Simulation summary

VMoAl3Si (#7); PBEsol; bulk elastic modulus 154 GPa